When VO3 (threefold site) adjacent to Ti and Sc in HfO2 with Δμ(O) = −4.5 eV is calculated with VASP (PBEsol, Makov-Payne) (remark: Fermi level 2 eV below the conduction edge), the formation energy (E_form) is 0.909 eV.